Calculated properties

At the WC level, NiPd (Pm-3m, cubic) (remark: doubtful: it includes the strain energy of another functional's geometry) shows an energy relative to the P4/mmm structure of 47.00 meV/atom. According to r2SCAN, F<sub>4</sub>HgRb<sub>2</sub> (I4/mmm, tetragonal) (under an applied pressure of 2 GPa) has a mean electron mass of 0.61 m_e.